First-principles data

Task: estimate the r2SCAN+rVV10//rev-vdW-DF2 result for the (10-13) surface of VSi2 (space group P6222) (outer planes as cut: V/Si2/Si/V2 at depths of 0.0/0.3/0.6/0.9 Å) (remark: not checked against measurements).
Answer: surface energy γ (at mid-range chemical potentials) 2.8 J m⁻²

Task: estimate the DFT (r2SCAN) result for a Ga atom (bonded to 4 O; to 5 O without the defect; 2.25 Å from the defect) at an O vacancy (charge +2; the missing O was bonded to 3 In and 1 Ga; nearest metals In at 2.2 Å, Ga at 2.2 Å, In at 2.4 Å, In at 2.7 Å and Zn at 3.0 Å) in amorphous In-Ga-Zn-O (In:Ga:Zn = 4:1:1) (remark: not checked against measurements; a learned potential made the glass; includes a lasting rearrangement of the glass; without the cell's charged background, about 0.2 eV higher per unit of positive charge; with the core hole its sign may differ).
Answer: Ga 1s binding energy shift without final-state effects, relative to the Ga average in the defect-free film 0.46 eV and initial-state Ga 1s core-level shift (CLS) from the same atom's binding energy in the pristine structure 0.47 eV

Task: estimate the DFT (r2SCAN) result for an O atom (bonded to 1 In, 1 Ga and 2 Zn; 3.25 Å from the defect) at interstitial H (charge -1; as a hydroxyl; nearest metals In at 2.5 Å, Ga at 2.6 Å, Ga at 2.7 Å, In at 2.8 Å and Ga at 2.9 Å) in amorphous-phase InGaZnO4 (remark: not checked against measurements; a learned potential made the glass; metals trap two of the electrons, and in HSE06 such forms are almost never as stable as charge +1; without the cell's charged background, about 0.2 eV higher per unit of positive charge; with the core hole its sign may differ).
Answer: O 1s binding energy shift without final-state effects, relative to the O average in the defect-free film 0.00 eV and initial-state O 1s core-level shift (CLS) from the same atom's binding energy in the pristine structure -0.03 eV

Task: estimate the optB88-vdW on rev-vdW-DF2 geometries result for an ordered monolayer of the phosphonic acid C10H6F17O3P (R-PO(OH)2 → RPO3* + H2, R = 1H,1H,2H,2H-perfluorodecyl) on bare Ru(0001) substrate (molecules packed at 2.65 per nm², 1 to a cell) (remark: not checked against measurements).
Answer: average reaction energy per adsorbate (uncoated surface and gas as reference, negative = favourable) -2.99 eV

Task: estimate the rev-vdW-DF2 on r2SCAN+rVV10 geometries result for the reaction Si-O + H2O → Si-OH + H-O of one molecule with one Si-O bond in vitreous Zn2SiO4 (at one typical 1.66 Å bond of the attacked SiO4 unit, leaving O shared by 2 Si and 1 Zn, its other bonds at 120° and 121° to this one) (remark: the same calculation in r2SCAN+rVV10 missed its lab check on reaction energies; a learned potential made the glass; other bonds change too; the search is unsure in glasses with a metal; includes a lasting rearrangement of the glass).
Answer: overall reaction energy from the free gas molecule and guest-free glass to the product (negative if downhill) 0.74 eV

Task: estimate the HISS result for interstitial H near the interface of amorphous HfO2 on amorphous In3GaZn2O8 (3.6 Å into the amorphous In3GaZn2O8 from interface 2, bonded to 1 O at charge +1, bonded to 1 In at charge -1, Fermi level at the VBM of amorphous In3GaZn2O8, against H2 molecules) (remark: one site in one model; not checked against measurements).
Answer: formation energy for a defect charge of +1 -3.34 eV and formation energy for a defect charge of -1 4.60 eV

Task: estimate the PBEsol ΔSCF on r2SCAN+rVV10 geometries result for an F atom (bonded to W; one of 6 alike) of intact adsorbed WF6 on β-Si3N4(0001) (6.0 NH2/nm², 6.0 NH/nm²) (θ = 0.67 nm⁻²) (remark: not checked against measurements; less sure, as electrons probably drifted into a level that the hole pulls down).
Answer: F 1s core-level shift with respect to W-bound F in gaseous WF6 -3.76 eV

Q: What does harmonic transition-state theory on RPBE//rev-vdW-DF2 give for the dissociation of adsorbed CH3CH(C)CH3 into adsorbed CH3C(C)CH3 and H on the Al/Co-terminated CoAl(110) surface?
A: The log10(k1/s⁻¹), forward step, T = 200 °C is 5.9, the log10(k1/s⁻¹), forward step, T = 300 °C is 7.2, the log10(k1/s⁻¹), forward step, T = 400 °C is 8.1 and the log10 of the site-normalized backward rate constant in s⁻¹ at unit coverages, 300 °C is 4.9.

Q: What does transition-state theory with Eckart tunneling on PBE0-D3(BJ)//ωB97X-D3(BJ) give for the gas-phase silylation SiH(CH3)3 + Si2H6 → CH3Si(CH3)2SiH3 + SiH4 (remark: not checked against measurements)?
A: The log10 k_HPL at 100 °C (k in cm³/molecule/s) is -49.2, the log10 k_HPL at 200 °C (k in cm³/molecule/s) is -41.9, the log10 k_HPL at 300 °C (k in cm³/molecule/s) is -37.1 and the log10 k_HPL at 400 °C (k in cm³/molecule/s) is -33.7.

Task: estimate the r2SCAN+rVV10 result for anatase-type TiO2 containing 1 oxygen vacancy and 2 Ti-site Nd for every 8 formula units (relaxed to zero stress, lowest-energy configuration sampled, SG P1) (remark: not checked against measurements; the anatase cell is probably only metastable; the anatase cell is partly reconstructed).
Answer: shortest lattice parameter 3.717 Å, intermediate unit-cell length 3.945 Å, largest of the lattice constants a, b and c 10.781 Å, volume per formula unit 38.89 Å3 and maximum displacement d_max from ideal sites 1.41 Å

Task: estimate the RPBE//rev-vdW-DF2 result for (CH3)3CN-covered Mo(110) (surface cell area 1.12 nm²) (remark: not checked against measurements; a forced packing, past saturation).
Answer: average formation energy ΔE_form per adsorbed species at 4.5 adsorbates/nm², with gaseous CH4, NH3 and H2 as references 4.20 eV

Task: estimate the scalar-relativistic LDA result for an isolated pair of neutral As and Kr atoms (lowest electronic state found, relative to the separate atoms) (remark: not checked against measurements).
Answer: interaction energy at a separation of 2.2 Å 1.560 eV, interaction energy at a separation of 2.4 Å 1.078 eV, interaction energy at a separation of 2.6 Å 0.623 eV, interaction energy at a separation of 2.8 Å 0.255 eV, interaction energy at a separation of 3 Å 0.071 eV and interaction energy at a separation of 3.25 Å -0.027 eV